{"formula": "a Σ5 twist (100) grain boundary in Cu with O in hole 2", "xc": "r2SCAN", "grain boundary excess volume [Å]": 0.576, "specific GB resistivity γ [fΩ m²]": 0.507}